CaNiBN (P4/nmm): calculated and measured properties

### Lattice constant a
| source | value | notes |
|---|---|---|
| measured | 3.534 Å | tetragonal |
| PBEsol | 3.481 Å | calculated |

### Superconducting temperature
| source | value | notes |
|---|---|---|
| measured | 2.2 K | synthesized at high pressure |
| isotropic Eliashberg theory in r²SCAN | 0.3 K | calculated |
| anisotropic Eliashberg theory in r²SCAN | 0.7 K | calculated |

### Density
| source | value | notes |
|---|---|---|
| measured | 4.309 g/cm³ | tetragonal, from X-ray cell |
| PBE | 4.32 g/cm³ | calculated |
| r²SCAN+rVV10 | 4.44 g/cm³ | calculated |
| PBEsol | 4.48 g/cm³ | calculated |
| r2SCAN | 4.4 g/cm³ | calculated |

### Lattice constant c
| source | value | notes |
|---|---|---|
| measured | 7.636 Å | tetragonal |
| measured | 7.639 Å | tetragonal |
| PBEsol | 7.557 Å | calculated |